(001) Hf2VC3 surface (I4/mmm, No. 139), thickness t = 13.3 Å by HSE12s -> density of states within about 0.2 eV of the Fermi energy 0.207 states/eV per atom
Au5Ag (P4/mmm), Pt substituting for Ag, 1 in 4 by r2SCAN meta-GGA -> density of states within about 0.4 eV of the Fermi energy 0.282 states/eV per atom
SrPt4Ga2 (P4_2/mnm, No. 136) by OFR2 -> density of states within about 0.4 eV of the Fermi energy 0.379 states/eV per atom
K2NaI3 (Immm, No. 71) by HSE06 hybrid DFT -> theoretical largest eigenvalue gap in the neighborhood of the Fermi level 4.727 eV, theoretical electronic gap between occupied and empty levels 4.727 eV